Simulation summary

Within rev-vdW-DF2//r²SCAN+rVV10, RuCp2 adsorbed on bare diamond(100), with symmetric dimers (2×1) (coverage 0.99 per nm², intact) (remark: the same calculation in r2SCAN+rVV10 missed its lab check; partly dissociated, with a bond stretched by over 18%; at best metastable, as a reacted form is lower in r2SCAN+rVV10) is found to have a ΔE_ads (negative means binding) of -4.23 eV.
An added Cl atom (bonded to 3 Ti at 2.35 to 2.63 Å and 2 Hf at 2.42 to 2.56 Å; 1.5 Å into the orthorhombic Hf0.5Zr0.5O2 from the electrode's outer plane that the polarization points towards) at Cl on O's site (1.5 Å into the orthorhombic Hf0.5Zr0.5O2 from the electrode's outer plane that the polarization points towards) in a stack of orthorhombic Hf0.5Zr0.5O2 slab between the (111) surfaces of two TiN electrodes, with a further 5.6 O atoms per square nanometre was studied in LAK ΔSCF on r²SCAN geometries (remark: atoms' shifts narrowly missed their lab check; one small model of the interface; the oxide has a head-to-head domain wall; the oxide's binding energies are probably too high), where its Cl 2p3/2 CEBE (zero at EF, scale calibrated to one measured line) equals 202.07 eV.
Within r²SCAN with semicore states, an O atom (bonded to 3 In at 2.01 to 2.10 Å) in amorphous indium-gallium oxide (1:1 In:Ga) (undefected host, quenched structure no. 6) (remark: such values missed their lab check; a learned potential made the glass) is found to have a nuclear quadrupole coupling constant C_Q of ¹⁷O of 5.43 MHz.
The reaction Hf* + 4 Cl* + 3 NH3(g) → Hf vacancy + HfCl(NH2)3(g) + 3 HCl(g) at a top Hf atom (originally bonded to 4 O and 3 Cl) on chlorinated (-111)-oriented slab of monoclinic HfO2 with 9.2 × 10¹⁴ chlorine atoms per cm² (1.31 nm^2 surface supercell) was studied in r²SCAN+rVV10 (remark: this method missed its lab check on which materials etch; includes the strain of a crowded layer; may include a rearrangement of the surface), where its net reaction energy per atom removed equals 4.51 eV.
The Be-Mg pair (Be_{Si}–Mg_{Si}) in 4H-SiC (h-site Si next to h-site Si, N↑ − N↓ equivalent to 1 μB with defect charge -1 and 0 μB with defect charge -2, not the ground-state form but a metastable one at charge -2) was studied in HSE06 (remark: the spin is unsure; from an extrapolated curve; such barriers missed their lab check, and real ones can be far lower), where its classical barrier for hole capture at charge state -2 (configuration-coordinate diagram) equals 0.59 eV.
An O atom (bonded to 1 Ga and 3 Zn; 2.91 Å from the defect) at an O vacancy holding one H (charge +1; as H on metal; the missing O was bonded to 1 Ga and 3 Zn; nearest metals Zn at 1.8 Å, Zn at 1.9 Å, Zn at 2.8 Å, Ga at 3.0 Å and Zn at 3.2 Å) in amorphous gallium-zinc oxide (1:2 Ga:Zn) was studied in HSE06 on r²SCAN geometries (remark: such values missed their lab check; a learned potential made the glass; includes a lasting rearrangement of the glass; the sign means little, as η is near 1), where its nuclear quadrupole coupling constant C_Q of ¹⁷O equals -3.59 MHz.
SiH3Cl on Si-terminated IrSi(011) (cell axes b < a < c) pre-covered with 7.6 Si/nm² (cell cross-section 1.57 nm^2) was studied in r²SCAN+rVV10//rev-vdW-DF2 (remark: the same calculation in rev-vdW-DF2 missed its lab check on clean surfaces), where its binding energy to the surface (negative if bound) equals -0.41 eV.
a nonpolar o-phase (Pbcn) Hf0.5Zr0.5O2 (100) film with 4 layers of metal ions and vacuum on both sides (Miller indices referred to a 4.9 × 5.7 × 5.2 Å cell, alternating Hf and Zr planes, clean surface) was studied in r²SCAN on r²SCAN+rVV10 geometries (remark: not checked against measurements; it may have no barrier to the lower form; only metastable), where its E_surf (mean of both faces) equals 2.03 J/m^2, its energy with respect to the bulk monoclinic (P21/c) phase equals 1047.9 meV per cation and its abs(E_vac(top face) − E_vac(bottom face)) equals 0.00 eV.
Within RPBE//rev-vdW-DF2, PF3* → PF2* + F* on the Mo/Si-terminated (110) surface of tetragonal MoSi2 (remark: not checked against measurements) is found to have a ΔE_rxn (species adsorbed separately) of 0.31 eV.
Tc on Ti's site in rutile TiO2 (P42/mnm) (charge -1, spin 1, about D2h symmetry) was studied in r²SCAN on HSE06 geometries, where its total oxygen spin population equals 0.35 electrons, its total technetium spin population equals 1.66 electrons and its total titanium spin population equals -0.01 electrons.
The Li-vacancy pair (Li_{Al}–V_{N}) in 2H-AlN (charge +2, spin 1/2, about Cs symmetry, nucleus: Li with 3 N at 1.86 to 2.20 Å, part of the defect, 2.2 Å from the atom with the most spin) was studied in HSE06, where its ⁷Li isotropic hyperfine coupling constant equals -11.7 MHz, its ⁷Li dipolar hyperfine coupling T (A∥ = a_iso + 2T) equals 3.51 MHz, its CQ(⁷Li) equals 0.53 MHz, its asymmetry parameter of the electric-field-gradient (EFG) tensor equals 0.49, its Voronoi atomic spin population ρ equals 0.032 electrons and its integrated s spin density inside the atomic PAW sphere equals -0.001 electrons.
The reaction In-O + HF → In-F + H-O of one molecule with one In-O bond in amorphous InGaZnO4 (lowest found in a search over such bonds) was studied in r²SCAN on r²SCAN+rVV10 geometries (remark: the same calculation in r2SCAN+rVV10 missed its lab check on reaction energies; a learned potential made the glass; the search is unsure in glasses with a metal; the attacked bond doesn't fully break), where its energy of reaction from the separated gas molecule and glass, negative when energetically favored equals -1.11 eV.
Within r2SCAN, a Fe substitutional on Ga in monoclinic Ga2O3 (octahedrally coordinated Ga site, +1 charge state, spin with 2 unpaired electrons) is found to have a Fe displacement from the ideal lattice site of 0.05 Å.
Within PBEsol, chlorine at the Σ7 twist grain boundary on the (0001) plane of hcp ruthenium (boundary loaded with 0.75 solute atoms per nm²) (remark: the same calculation in r2SCAN missed its lab check) is found to have a strongest-binding-site segregation energy, relative to the most stable site in bulk Ru (negative if bound) of -1.25 eV.
Within transition-state theory with Eckart tunneling on PW6B95-D3(BJ)//ωB97X-D3(BJ), the W(CH2)(CH3)5 + CH4 abstraction channel of the gas-phase W(CH3)6 + CH3 reaction (remark: not checked against measurements) is found to have a log10 k at 100 °C (high-pressure limit, k in cm³ molecule⁻¹ s⁻¹) of -15.5, a log10 k at 200 °C (high-pressure limit, k in cm³ molecule⁻¹ s⁻¹) of -15.0, a log10 k at 300 °C (high-pressure limit, k in cm³ molecule⁻¹ s⁻¹) of -14.6 and a log10 k at 400 °C (high-pressure limit, k in cm³ molecule⁻¹ s⁻¹) of -14.3.
Dissolved Hf in WC (P-6m2) (rich limits set by the pure elements or spontaneous vacancies, ignoring other compounds) was studied in RPBE on r²SCAN geometries (remark: the same calculation in r2SCAN missed its lab check; may not be converged with the cell's size; this route is in doubt), where its W-rich equilibrium activation enthalpy of diffusion via V_W, with its most stable site as the zero of energy equals 9.28 eV and its Q (V_W mechanism, equilibrium, C-rich, from the most stable site) equals 8.87 eV.